Computed values

Within HSE06 + spin-orbit coupling, V2Mo2O11 (R-3m) is found to have an intrinsic conductivity normalised by the relaxation time τ at 900 K of 0.00030 ×10¹⁸ per Ω m s.